Mo2WZrS8 in Pmm2, uniaxially strained by -2% along [100]
functional: optB88-vdW
cell volume per atom: 19 Å3/atom

SiGe in R-3m
functional: GGA-PBE
a: 3.960 Å
c-axis lattice parameter: 19.42 Å
density: 3.805 g/cm3
average nearest-neighbor distance: 2.415 Å

AlInSe3 in C2/m
functional: GGA-PBE
calculated energy gap: 0.0 eV

Ni5Ge3 in C2/c, -1% biaxial strain in the (100) plane
functional: GGA-PBE
density of states within about 0.4 eV of the Fermi energy: 0.568 states/eV per atom
total energy per atom referenced to zero strain: 1.726 meV/atom
average in-plane stress (tensile positive): -2.293 GPa

W3Ti2NbN6 in P3m1, under 2.5 GPa pressure
functional: GGA-PBEsol
cell volume per atom: 10 Å3/atom

Ga2SeS in P3m1, uniaxially strained by -1% along [11-20]
functional: PBE+D3(BJ)
a: 3.692 Å
c-axis lattice parameter: 31.34 Å
density: 4.526 g/cm3
average nearest-neighbor distance: 2.413 Å
min. S–1NN distance: 2.373 Å
d_max from S to its first coordination shell: 2.381 Å

hcp Co, under biaxial strain of +1.6% in the (0001) plane
functional: GGA-PBE
remark: doubtful
total energy per atom referenced to zero strain: 7.924 meV/atom

PdNa2Br3Cl in Amm2
functional: GGA-PBEsol
remark: doubtful
c-axis lattice parameter: 10.30 Å